{"formula": "SnSiGe₂", "sg": "P3m1", "case": "biaxial ε∥ = +2%, (0001) plane", "xc": "HSE06 hybrid DFT", "calculated VBM–CBM gap [eV]": 0.00}
{"formula": "AuAsS", "sg": "Pnma", "xc": "TM", "remark": "doubtful: it includes the strain energy of another functional's geometry", "formation energy per atom [eV per atom]": 0.14}